First-principles data

At the transition-state theory on PBEsol with r2SCAN+rVV10's prefactor level, an isolated iridium adatom at a B step on Ir(111) (remark: the same calculation in r2SCAN+rVV10 missed its lab check on barriers; the prefactor is assumed, and may be tenfold off) shows a rate per path of descending the step by exchange (25 °C) of 310 s⁻¹, a rate per path of descending the step by exchange (100 °C) of 30000 s⁻¹, a rate per path of descending the step by exchange (250 °C) of 5.5e+06 s⁻¹ and a rate per path of descending the step by exchange (400 °C) of 9.9e+07 s⁻¹.
According to transition-state theory on PBEsol with r2SCAN+rVV10's prefactor, a single Al adatom at an A step (with a square microfacet) of Cu(111) (remark: the same calculation in r2SCAN+rVV10 missed its lab check on barriers; the prefactor is assumed, and may be tenfold off; only a scale, as the barrier is under 3 kT) has a rate per path of descending the step by exchange (400 °C) of 1.8e+11 s⁻¹.
At the transition-state theory on PBEsol level, a single Rh adatom at a B-type step on Rh(111) with 50% Al in the edge row, at every other site (remark: the same calculation in r2SCAN+rVV10 missed its lab check on barriers; the adatom is metastable, as it's lower once it enters or rearranges the surface; the added element's arrangement is assumed; the prefactor is assumed, and may be tenfold off) shows a rate per path of descending the step by exchange (25 °C) of 1.2e+10 s⁻¹ and a rate per path of descending the step by exchange (100 °C) of 3.5e+10 s⁻¹.